Calculated properties

compound, symmetry, case, functional, result
ZnHg₄Se₅, "R3m, #160", "(11-20) surface plane, 8.5 Å thick film", r2SCAN+D3(BJ), ionization potential 5.59 eV
AlInO₃, "R3c, #161", "gallium dopant on an aluminum site, substitution level 1/8", PET-OMat-S (machine-learned potential), substitution energy 2.96 eV
B₃As₂Sb, "P3m1, #156", "tin dopant on an arsenic site (site 1 of 2), substitution level 1/8", MS2, calculated widest gap near the Fermi level 0.861 eV; calculated gap between filled and empty levels 0.000 eV
LiTi2O4, Imm2, "(010) surface, 10.0 Å film", PBEsol, mean distance to the nearest neighbour 1.904 Å; distance between the film's outermost nuclei 8.649 Å; shortest distance between two atoms 1.780 Å